Computed values

We ran DFT-r2SCAN on Pb2SSnTe2 (I4/mmm, #139) (external pressure of 4.5 GPa) and found that its computed smallest direct gap is 0.161 eV.

We ran DFT-PBEsol on ordered Cd0.25Hg0.5Zn0.25S (P3m1, #156) (remark: doubtful: the gap is so narrow that the bands may be crossed or inverted) and found that its computed smallest direct gap is 0.128 eV.